Na3LaO2(O2) [P63/mmc] | HSE06 | theoretical electronic band gap 4.38 eV
CsNiF4 [P4/mmm], transition: Néel | r²SCAN linear response, mean field | linear-response MFA antiferromagnetic transition temperature T_N 110 K
RbLaTa2O7 [P4/mmm] | r²SCAN+rVV10 | bulk modulus B 92 GPa
Rb3Pt4Tl2In [Cmmm] | r2SCAN | bulk modulus B 48 GPa
RbNa2As [Fm-3m] | r2SCAN | atomic volume 26.3 Å³/atom
Mn(HPO4)(OH) [Cc] | r²SCAN+U+rVV10 | magnetization M 0.00 μB/atom
BeMnCrS4 [Pnma] | r2SCAN | magnetization M 1.00 μB/atom
GdInF6 [R-3] | r2SCAN | ρ 4.23 g/cm³ | decomposition energy ΔE_d (compound minus competing phases) 71 meV/atom | E_coh 5.00 eV atom⁻¹
MnCoZnGe [I-4m2] | r2SCAN | theoretical electronic band gap 0.00 eV
CeNi11Sb [Imm2] | PBE | ρ 8.99 g/cm³ | decomposition energy ΔE_d (compound minus competing phases) 56 meV/atom | E_coh 4.72 eV atom⁻¹ | DOS at the Fermi level 1.35 per eV per atom
LiMnO2 [P-1] | r²SCAN+U+rVV10 | theoretical electronic band gap 2.37 eV
FeTiSiO5 [C2/c] | r2SCAN | largest atom-resolved magnetic moment 3.53 μB | saturation magnetization 0.00 T | ferromagnetic stabilization energy relative to the lowest competing magnetic order -17 meV per magnetic atom
Na2PtH6 [Fm-3m] | PBE | atomic volume 11.1 Å³/atom
YCd4O(BO3)3 [Cm] | HSE06 | theoretical min. direct gap 3.90 eV
H2Si3O6 [P43212] | r2SCAN | atomic volume 11.4 Å³/atom
PbSnS2 [P21/m] | r²SCAN+rVV10 | heat of formation -0.59 eV atom⁻¹
LiAg2VS4 [P-42m] | r2SCAN | atomic volume 22.0 Å³/atom
GdPd4Ag [F-43m] | r2SCAN | magnetization M 1.20 μB/atom
MnFeAlB2 [Cmcm], double counting: fixed, kelvin: 600 | PBEsol+DMFT at 600 K with a fixed double counting | spectral weight on magnetic ions normalised to the total at the poorer edge of the DMFT energy gap, assigned 0 if there is no gap or a broad band sets it 0.0 %
FeO2 [P-31m] | r2SCAN | magnetization M 0.00 μB/atom
Nd6Mn4P4O7 [P-4m2] | r2SCAN | ρ 5.95 g/cm³ | decomposition energy ΔE_d (compound minus competing phases) 41 meV/atom
VRh2Al2 [P4mm] | r2SCAN | heat of formation -0.93 eV atom⁻¹
RhPtCu2Zn4 [I4/mmm] | r2SCAN | magnetization M 0.00 μB/atom
Sc2OsPt3Zn2 [R3m] | r2SCAN | bulk modulus B 175 GPa